Computed values

A freestanding 1.25-nm-thick (001)-oriented thin film of titanium monosilicide [Pnma, No. 62] (20 atomic planes, Si/Ti termination top and bottom, bulk-truncated distance to the next Si/Ti layer 1.13 Å, 300 K, I ∥ [010]) was studied in PBEsol on rescaled r²SCAN geometries (remark: not checked against measurements), where its ballistic conductance per width G/W at -0.2 eV relative to the Fermi level equals 6.55 G₀/nm, its ballistic conductance per width G/W at -0.1 eV relative to the Fermi level equals 5.93 G₀/nm, its ballistic conductance per width G/W at +0.1 eV relative to the Fermi level equals 5.09 G₀/nm and its ballistic conductance per width G/W at +0.2 eV relative to the Fermi level equals 4.97 G₀/nm.

the gas-phase bond fission of RuOI2 yielding RuI2 + O was studied in B2GP-PLYP-D3(BJ)//ωB97X-D3(BJ) (remark: not checked against measurements; a ground state's spin is unsure), where its energy required to break the bond at T = 0 K equals 5.03 eV.

A Cl atom (bonded to Si; accepting an H bond from N) of intact adsorbed SiHCl3 on Si(100)-(2×1), with one NH2 and one H on each dimer, and every NH2 on the same side of the row (coverage 0.85 per nm²) was studied in HSE06 ΔSCF on r²SCAN+rVV10 geometries (remark: its lab check passed, but had no case like this), where its Cl 2p3/2 core-level binding energy (CLBE, from the surface's pre-adsorption vacuum level, aligned to one measured peak) equals 202.83 eV.

the zirconium vacancy on the silicon/zirconium-terminated (001) face of C49-type ZrSi2 (ideal, unreconstructed surface) was studied in r2SCAN (remark: not checked against measurements; its lowest form is Si vacancy plus Si on Zr's site; a lower path may exist; a lower form of the defect may exist; may not be converged with the cell's size; this ideal face wouldn't be stable in equilibrium; an unusually large prefactor, for which the harmonic approximation is untested), where its Vineyard frequency prefactor, hop along [100] equals 1900 THz.

Within PBEsol on r²SCAN+rVV10 geometries, a free-standing (001) slab of tetragonal (P42/nmc) ZrO2 with 6 cation layers (1 oxygen per 26 Å² of each face exchanged for 2 chlorine apiece, indices for lattice parameters 3.6, 3.6 and 5.2 Å) (remark: not checked against measurements) is found to have a total energy of the corresponding bulk phase relative to the bulk m-phase (P21/c) of 78.7 meV per cation.

Within r²SCAN+rVV10, a 5-atom Ni cluster on Cu(111) (lowest heaped or upright form) is found to have a shortest intracluster Ni–Ni distance of 2.31 Å, a shortest bond length to surface Cu of 2.36 Å, a net Bader charge of the cluster of 0.18 e, a Hirshfeld-partitioned net spin moment on the supported cluster of 4.8 μ_B and an E_adh, frozen free-cluster reference (positive = bound) of 7.99 eV.

Within rev-vdW-DF2//r²SCAN+rVV10, the reaction HfCp(NMe2)3 → Hf(C5H5)(NMe2)2* + NMe2* (HfCp(NMe2)3 = (cyclopentadienyl)tris(dimethylamido)hafnium) at a full inhibitor layer of thiophene (bound by thiophene → C4H4S*; 2.5 per nm²) on clean (0001) surface of ruthenium (1.57 nm² surface unit cell) (remark: not checked against measurements) is found to have a transition-state energy relative to the separated reactants of 1.51 eV, a surface reaction barrier starting from the adsorbed state of 2.35 eV, a shift of the transition-state energy by the inhibitor, inhibited less uninhibited surface, each at its best site of 3.29 eV and an adsorbed-product state energy with respect to the isolated reactants of 0.87 eV.

Within r2SCAN, 4H-SiC (P63mc) with P on 2.08% of the Si sites (1.0×10²¹ cm⁻³) (periodic array of neutral dopants, site beside 4 C (quasi-cubic), at the undoped r2SCAN lattice, site symmetry 3m) (remark: not checked against measurements; another form is close in energy, and other methods may prefer it) is found to have an average bond length around P of 1.822 Å, a shortest P nearest-neighbor distance of 1.821 Å, a maximum nearest-neighbor (NN) distance d_max of P of 1.824 Å, a P off-center displacement of 0.00 Å, an avg. NN bond length of the replaced host atom (undoped) of 1.885 Å and an average linear lattice strain if the cell were allowed to relax of -0.063 %.

Within ωB97M-V//ωB97X-D3(BJ), gaseous HfCl(NMe2)3 (name: chlorotris(dimethylamido)hafnium) (remark: not checked against measurements) is found to have a vertical ionisation energy (VIE) of 8.18 eV and an adiabatic IP of 7.47 eV.

As on Si's site next to a vacancy of Si in 4H-SiC [P63mc] (4H polytype, charge -2, spin 1/2, on the quasi-cubic site of Si and the quasi-cubic site of Si, about C1 symmetry, nucleus: C with 3 Si at 1.78 Å, 3.38 Å from the atom with the most spin) was studied in DD-PBE0 on HSE06 geometries, where its isotropic HFCC for ¹³C equals 22.5 MHz, its ¹³C anisotropic hyperfine parameter b (A∥ = a + 2b) equals 11.8 MHz and its Voronoi atomic spin population ρ equals 0.125 electrons.

the thermal Ir ALD process (precursor: (1,5-cyclooctadiene)(ethylcyclopentadienyl)iridium(I), reactants: O2 then NH3, substrate: Ir(111)) (doses: 10 Pa for 2 s then 100 Pa for 10 s then 100 Pa for 10 s, with 5 s purges, cod: 1,5-cyclooctadiene) was studied in a mean-field microkinetic model on r²SCAN+rVV10//rev-vdW-DF2 (worse than guessing on published processes) (remark: this model missed its lab check; the model has no sink for the precursor's carbon, so any that stays limits growth; no sign that the precursor is stable), where its atomic layer deposition window, upper temperature (scanned 50–400 °C) equals 400 °C.

The point defect Ni_i in 3R-molybdenum disulphide was studied in HSE06 (remark: a lower state may be missing; this method missed its lab check on levels), where its emission linewidth at room temperature for electron capture by the +1 charge state equals 0.23 eV.

Within r²SCAN+rVV10, one CO molecule in P2O5-SiO2 glass with an atomic ratio Si:P of 8:1 (model composition Si32P4O74) (at rest in the lowest-energy site of one cell, centered 2.93 Å from the nearest atom of the pristine glass, shortest contact C–O 2.82 Å) (remark: the glass is a bond-switching model) is found to have a Bader charge q_mol of the molecule of -0.01 e, a guest molecule bond length of 1.136 Å, a maximum atomic displacement of the glass of 0.40 Å and a glass strain energy of 0.03 eV.

wurtzite-structure AlN with 25% of its cation sites occupied by La (unstressed single-domain crystal, disorder represented by a single Al36La12N48 quasirandom cell) was studied in r²SCAN+rVV10, where its clamped-ion piezoelectric coefficient e33 equals -0.67 C/m2, its internal-strain term of e33 equals 1.78 C/m2 and its clamped-ion elastic constant C33 equals 368 GPa.

Mo(PF3)3(ads) on hex. MoSi2(10-11) (Si-term.) was studied in optB88-vdW//rev-vdW-DF2 (remark: the same calculation in rev-vdW-DF2 missed its lab check), where its formation energy w.r.t. Mo(s) + HF(g) + PH3(g) + H2(g) equals -7.84 eV.

Within PBE0-D3(BJ)//ωB97X-D3(BJ), the reaction MgF(NH2)(g) + e⁻ → Mg(NH2)⁻(g) + F(g) (remark: not checked against measurements) is found to have a thermodynamic threshold (T = 0 K) of 4.83 eV.